First-principles data

Interstitial O in CaIn2O4 (Fd-3m) (in the growth that favours it most) was studied in r2SCAN with HSE06 band edges, where its defect formation energy at the valence band maximum (q = +2) equals 0.93 eV.